DFT results

Ir substituting for Zr in monoclinic zirconium oxide in P21/c (q = -2, S = 1/2, approximately C1 symmetry) was studied in DD-PBE0 on HSE06 geometries (remark: this charge is never the stable one), where its N↑ − N↓ summed over all Ir atoms equals 0.82 electrons, its N↑ − N↓ summed over all O atoms equals 0.18 electrons and its N↑ − N↓ summed over all Zr atoms equals 0.00 electrons.